Simulation summary

Q: What does r2SCAN+rVV10 give for triclinic CeS2Cl5 [P1]?
A: The formation energy from the elements is -1.44 eV/atom.